Calculated properties

Task: estimate the DFT (r2SCAN) result for HfZr2IrCu2Al3 (Amm2, #38).
Answer: interband ε2 (0.5 eV) 41, interband ε2 (0.75 eV) 30, interband ε2 (1 eV) 31, interband ε2 (1.25 eV) 29, interband ε2 (1.5 eV) 25 and interband ε2 (2 eV) 21

Q: What does r2SCAN+rVV10 give for C20H15NO3 (P-1, #2)?
A: The electrons per atom (filled shells, C 2p) is 2.8, the band centre from the valence band top (filled shells, C 2p) is -5.13 eV, the electrons per atom (filled shells, H 1s) is 0.7, the band centre from the valence band top (filled shells, H 1s) is -6.25 eV, the electrons per atom (filled shells, O 2p) is 4.6 and the band centre from the valence band top (filled shells, O 2p) is -4.73 eV.

Q: What does DFT (r2SCAN) give for Hf3ZrC2Sb2 (P3m1, #156)?
A: The bulk modulus is 150 GPa.

Q: What does DFT (r2SCAN) give for hilgardite-type Eu2B5O9Br?
A: The net moment is 0.82 μB per atom.

Q: What does DFT (r2SCAN) give for TlRaIO6 (P312)?
A: The energy above hull is 0.0 meV/atom, the cohesive energy is 3.60 eV/atom, the density is 6.91 g/cm³ and the formation energy with spin-orbit coupling is -1.154 eV/atom.

Task: estimate the r2SCAN+rVV10 result for La6FeAs2 (lanthanum iron arsenide) (P-62m, #189) (remark: metallic, and in good metals electrons carry most of the heat).
Answer: bulk over shear modulus 2.01, longitudinal sound speed 3.43 km/s, transverse sound speed 1.88 km/s, mean sound speed 2.09 km/s, Debye temperature 206 K and minimum lattice thermal conductivity 0.44 W/(m K)

Task: estimate the r2SCAN+rVV10 result for C8H14K2O12 (P2_1/c, #14).
Answer: bulk over shear modulus 1.83, longitudinal sound speed 4.56 km/s, transverse sound speed 2.56 km/s, mean sound speed 2.85 km/s, Debye temperature 400 K and minimum lattice thermal conductivity 1.2 W/(m K)

Q: What does DFT (r2SCAN) give for Tb2ReC2 (terbium rhenium carbide) (Pnma, #62)?
A: The interband ε2 (0.5 eV) is 27, the interband ε2 (0.75 eV) is 22, the interband ε2 (1 eV) is 17, the interband ε2 (1.25 eV) is 16, the interband ε2 (1.5 eV) is 18 and the interband ε2 (2 eV) is 14.

Q: What does r2SCAN+rVV10 give for C4H12Cl4S2Sn (P2_1/c, #14)?
A: The mean electron mass is 1.50 electron masses.

Task: estimate the DFT (r2SCAN) result for Ba2Pd2Ga3 (C2/m).
Answer: states at the Fermi level per eV per atom of its element (Ba 5d) 0.49, states at the Fermi level per eV per atom of its element (Pd 4d) 0.22, states at the Fermi level per eV per atom of its element (Ga 4s) 0.039 and states at the Fermi level per eV per atom of its element (Ga 4p) 0.55

Q: What does r2SCAN+rVV10 give for Bi2Se2IBr (P3m1)?
A: The quadrupole coupling size (Br) is 43.1 MHz and the highest NQR line (Br) is 21.6 MHz.

Task: estimate the r2SCAN+rVV10 result for Ba3Ge2P4 (C2/c, #15).
Answer: energy of formation -0.94 eV per atom

Task: estimate the DFT (r2SCAN) result for ScAu5 (C2/m).
Answer: unscreened plasma energy of free electrons 5.13 eV, least unscreened plasma energy over polarisations 4.87 eV, lowest plasmon 10.46 eV, plasmonic quality −ε1/ε2 at 633 nm 0.26, sunlight absorbed by an opaque piece 38 % and daylight through a 10 nm film 35 %

Task: estimate the DFT (r2SCAN) result for intermetallic Zr2AgAu (P4mm, #99).
Answer: volume 19.9 Å³ per atom

Task: estimate the DFT (r2SCAN) result for Ba2Mg4InGe3 (P-4m2).
Answer: states at the Fermi level per eV per atom of its element (Ba 5d) 0.30, states at the Fermi level per eV per atom of its element (In 5s) 0.11, states at the Fermi level per eV per atom of its element (In 5p) 0.55, states at the Fermi level per eV per atom of its element (Ge 4s) 0.022 and states at the Fermi level per eV per atom of its element (Ge 4p) 0.46

Q: What does DFT (r2SCAN) give for Ca2P2O7 (C2/m, #12)?
A: The electrons per atom (filled shells, P 3p) is 1.1, the band centre from the valence band top (filled shells, P 3p) is -5.07 eV, the electrons per atom (filled shells, O 2p) is 5.1 and the band centre from the valence band top (filled shells, O 2p) is -2.58 eV.

Q: What does DFT (r2SCAN) give for TlC3H2Se (P-1)?
A: The bulk over shear modulus is 2.06, the longitudinal sound speed is 2.40 km/s, the transverse sound speed is 1.30 km/s, the mean sound speed is 1.46 km/s, the Debye temperature is 173 K and the minimum lattice thermal conductivity is 0.44 W/(m K).

Task: estimate the DFT (r2SCAN) result for VMn2As (vanadium manganese arsenide) (Fm-3m, #225).
Answer: mean Bader charge (V) 0.60 e, mean Bader charge (Mn) 0.24 e and mean Bader charge (As) -1.09 e

Q: What does DFT (r2SCAN) give for intermetallic Ga3Al5 (Cmmm, #65)?
A: The mean Bader charge (Ga) is -0.67 e and the mean Bader charge (Al) is 0.40 e.

Q: What does DFT (r2SCAN) give for intermetallic LaCu2Zn2 (I4/mmm, #139)?
A: The quadrupole coupling size (Cu) is 15.1 MHz, the highest NQR line (Cu) is 7.54 MHz, the field gradient Vzz (Zn) is -2.00 ×10²¹ V/m², the field gradient's asymmetry (Zn) is 0.00, the quadrupole coupling size (Zn) is 5.90 MHz and the highest NQR line (Zn) is 1.77 MHz.

Q: What does DFT (r2SCAN) give for Pd8As2Te (C2/m, #12)?
A: The permittivity at 633 nm (ε1) is -4.5 and the permittivity at 633 nm (ε2) is 15.

Task: estimate the r2SCAN+U+rVV10 result for Rb2NiMnBr6 (rubidium nickel manganese bromide) (Fm-3m, #225).
Answer: energy of formation -1.36 eV per atom

Task: estimate the r2SCAN+U result for LiNiPaO4 (Imma).
Answer: electron density of states mass 21 m_e, effective density of conduction states at 300 K 2.5e+21 per cm³, distance to the next conduction band of its spin 0.00 eV, hole mass 3.1 m_e, hole density of states mass 3.3 m_e and effective density of valence states at 300 K 1.5e+20 per cm³

Task: estimate the DFT (r2SCAN) result for intermetallic Ag3Ga (Imm2, #44).
Answer: absorption of a small sphere in water (400 to 700 nm) 15 μm²/μm³ and absorption of a small sphere in water (700 to 1350 nm) 2.7 μm²/μm³

Task: estimate the hybrid DFT (HSE06) result for Ba2FeV2O8(OH) (P2_1/m, #11).
Answer: computed band gap 3.93 eV

Q: What does DFT (r2SCAN) give for Hf4NbC5 (hafnium niobium carbide) (I4/m, #87)?
A: The electrons per atom (filled shells, Hf 5d) is 2.8, the electrons per atom (filled shells, Nb 4d) is 3.7, the electrons per atom (filled shells, C 2p) is 3.3 and the band centre from the Fermi level (filled shells, C 2p) is -3.45 eV.

Task: estimate the r2SCAN+U result for LaCoF7 (lanthanum cobalt fluoride) (P2_1/c, #14).
Answer: mean Bader basin volume (La) 17.7 Å³, mean Bader basin volume (Co) 6.1 Å³ and mean Bader basin volume (F) 14.4 Å³

Task: estimate the DFT (r2SCAN) result for UMoO6 (uranium molybdenum oxide) (P2_1/c, #14).
Answer: elastic constant (C11) 101 GPa, elastic constant (C12) 2.9 GPa, elastic constant (C13) 12.0 GPa, elastic constant (C22) 16.5 GPa, elastic constant (C23) 4.9 GPa and elastic constant (C33) 53.1 GPa

Task: estimate the DFT (r2SCAN) result for intermetallic Sc2Ni3Ru (P6_3/mmc, #194).
Answer: field gradient Vzz (Sc) 0.85 ×10²¹ V/m², field gradient's asymmetry (Sc) 0.00, quadrupole coupling size (Sc) 4.50 MHz, highest NQR line (Sc) 0.964 MHz, field gradient Vzz (Ni) -1.90 ×10²¹ V/m² and field gradient's asymmetry (Ni) 0.01

Task: estimate the r2SCAN+U result for ZrV(PO4)2 (C2/m).
Answer: nearest neighbours (P–O) 1.49 Å, nearest neighbours (Zr–O) 2.04 Å and nearest neighbours (V–O) 2.08 Å

Task: estimate the r2SCAN+rVV10 result for Na2UGeTe4 (P2/m).
Answer: magnetisation 0.095 T

Q: What does DFT (r2SCAN) give for CeZnPN (R-3m, #166)?
A: The mean electron mass is 4.40 electron masses.